Calculated properties

AuS2Cl (C222_1), +1% uniaxial strain along [100]
functional: rev-vdW-DF2
remark: doubtful: two programs disagree under rev-vdW-DF2
conduction-band effective mass: 0.50 m₀

C12H6Se6 (C2/c)
functional: r²SCAN+D3(BJ)-ATM+SOC
conduction-band effective mass: 2.02 m₀

B8 baria, on the lattice of RaO
functional: PBEsol
conduction-band effective mass: 0.59 m₀
experiment: unstrained BaO (phase not stated): electron mass 0.86 m_e (500 to 700 K, polaron, Hall mobility)

C7H11NO4 (P21)
functional: rVV10
remark: doubtful
conduction-band effective mass: 3.73 m₀